First-principles data

Calculations on monoclinic SrMg9Pd3 (C2/m, No. 12) with r2SCAN yield a resistivity times mean free path along worst axis of 19.7 ×10⁻¹⁶ Ω m².
Calculations on Rb3LaAc2S6 (C2/m) with r2SCAN+rVV10 yield a formation energy of -2.18 eV per atom.
With r2SCAN, we obtain for monoclinic Pt2Zn3 (C2/m, No. 12) a width of hyperbolic range of 0.00 eV and a mean interband ε2 from 800 to 2500 nm of 20.
Calculations on triclinic Sb2F13 (P-1, No. 2) with r2SCAN+rVV10 yield an elastic constant (C45) of -1.6 GPa, an elastic constant (C46) of 0.4 GPa and an elastic constant (C56) of 3.5 GPa.
With r2SCAN, we obtain for Cu3NbO4 (I-42m) an interband ε2 (3 eV) of 6.3 and an interband ε2 (5 eV) of 3.7.
With r2SCAN, we obtain for TbO(OH) (P21/m) (remark: 4f levels left out) a gap slope with pressure of 26.4 meV/GPa, a theoretical gap slope with log volume of -3.12 eV, a theoretical least direct gap slope with log volume of -3.23 eV and a hydrostatic bulk modulus of 118 GPa.
Calculations on Pb(HF)2(AsF6)2 (P-1) with r2SCAN+rVV10 yield a distance to the next valence band of 0.51 eV.
Calculations on tetragonal Ba3Ag2 (I4/mmm, No. 139) with r2SCAN+rVV10 yield an interband ε2 (0.5 eV) of 35, an interband ε2 (0.75 eV) of 27, an interband ε2 (1 eV) of 18, an interband ε2 (1.25 eV) of 15, an interband ε2 (1.5 eV) of 11 and an interband ε2 (2 eV) of 6.4.